binary-encounter-Bethe (BEB) theory on Hartree-Fock orbitals with an ωB97M-V threshold predicts that gaseous Pd(PF3)2 (name: bis(trifluorophosphine)palladium) (remark: not checked against measurements; Hartree-Fock's electronic state may differ from DFT's) has a kiz (Maxwellian, Te = 2 eV) of 2.5e-16 m³/s, a kiz (Maxwellian, Te = 3 eV) of 2e-15 m³/s, a kiz (Maxwellian, Te = 5 eV) of 1.3e-14 m³/s and a kiz (Maxwellian, Te = 10 eV) of 7.7e-14 m³/s.

DFT (LDA) gives wurtzite AlN with Ca on 25% of the cation sites and Ge on 25% of the cation sites (stress-free, one quasi-random Al24Ca12Ge12N48 cell) a piezoelectrically stiffened longitudinal sound velocity along the c axis of 8.24 km/s.

r2SCAN+rVV10 gives the etch step *RuO + *Cl → RuOCl(g) (the Ru is an adatom, and takes Cl from the terrace) on Ru(0001) with 6.0 Cl per nm² on its terrace (1.01 nm² cell) (remark: not checked against measurements; other bonds change too) a ΔE‡ relative to the initial state of 0.01 eV.

HSE06 ΔSCF on r2SCAN geometries predicts that a Zn atom (neighbours O at 1.96, 2.09 and 2.18 Å; H at 1.54 Å; nearest metal Ga at 3.07 Å; 1.54 Å from the defect) at interstitial H (charge -1; as H on metal; nearest metals Zn at 1.5 Å, Ga at 2.5 Å, Ga at 2.7 Å, In at 2.9 Å and Ga at 3.0 Å) in amorphous phase of InGaZnO4 (3 K/ps quench) (remark: not checked against measurements; a learned potential made the glass; usually not the lowest form at this charge; includes a lasting rearrangement of the glass; without the cell's charged background, about 0.2 eV higher per unit of positive charge) has an EB(Zn 2p) − ⟨EB(Zn 2p, defect-free film)⟩ of -0.01 eV.

DFT-r2SCAN gives an O atom (bonded to 2 In and 1 Zn; 2.51 Å from the defect) at an O vacancy (charge +2; the missing O was bonded to 2 In and 2 Ga; nearest metals Ga at 2.3 Å, In at 2.3 Å, Ga at 2.6 Å, In at 2.6 Å and In at 3.4 Å) in amorphous In-Ga-Zn oxide (In:Ga:Zn = 4:2:3) (remark: such values missed their lab check; a learned potential made the glass) a C_Q(¹⁷O) of 6.62 MHz and an asymmetry parameter of the nuclear quadrupole interaction of 0.26.

DFT-PBEsol predicts that perovskite-phase BaTiO3 with Hf occupying 3 of the Ti sites in 8 formula units (one quasi-random cell, stress-free, space group Cm, pseudocubic axes a ≤ b ≤ c, single domain at 0 K and fixed strain) (remark: the same calculation in r2SCAN+rVV10 missed its lab check; the cell is polar, so this may be a frozen ferroelectric's response) has an avg. static dielectric constant κ of 46.7, a static dielectric constant along a of 50.7, a total (electronic + ionic) dielectric constant along b of 44.7 and a zero-frequency relative permittivity for E ∥ c of 44.7.

harmonic transition-state theory on optB88-vdW//rev-vdW-DF2 predicts that the reaction MoBr* + H* → Mo* + HBr* on Mo(111) (remark: the same calculation in rev-vdW-DF2 missed its lab check on barriers; probably too high; no saddle, and the path may rise further) has a common logarithm of the rate constant of the forward reaction in s⁻¹ per site, at 200 °C and unit coverages of -13.3, a common logarithm of the rate constant of the forward reaction in s⁻¹ per site, at 300 °C and unit coverages of -8.5 and a common logarithm of the rate constant of the forward reaction in s⁻¹ per site, at 400 °C and unit coverages of -5.0.

r2SCAN on r2SCAN+rVV10 geometries gives a substrate-free HfO2 film 6 cation layers thick, cut parallel to the (110) plane of the tetragonal P42/nmc crystal (indices based on a 3.6 × 3.6 × 5.2 Å unit cell, 1×2 supercell, no adsorbates, symmetry imposed) (remark: not checked against measurements) a bulk energy of the parent phase with respect to monoclinic P21/c bulk of 147.5 meV per cation.